Simulation summary

Formula	Theory	Remark	Ea relative to separately adsorbed reactants [eV]
elementary step cyclo[C(CHCH2)CCCHCH]* + O* -> cyclo[C(CHCH)CCCHCH]* + OH* on the Ru(10-15) surface	optB88-vdW//rev-vdW-DF2	the same calculation in rev-vdW-DF2 missed its lab check	1.51
*N2H4 + *Br → *NH2NH + *HBr on Mo(110)	RPBE//rev-vdW-DF2	only an estimate, as no saddle converged	1.84